| compound | symmetry | functional | shear modulus [GPa] | Young's modulus [GPa] |
|---|---|---|---|---|
| Hf2Sc2C3N | R-3m, No. 166 | r²SCAN | 145 | 354 |
| AlTi36N40 | P4 | r²SCAN | 193 | 470 |